Compound & Functional & Remark & Intrinsic activation energy of the surface step, from the adsorbed reactant [eV] \\
\hline
the reaction CH2CHCHCH2O* → CH2CHCCH2O* + H* on Ru(10-11) & rev-vdW-DF2 & this method missed its lab check & 0.15 \\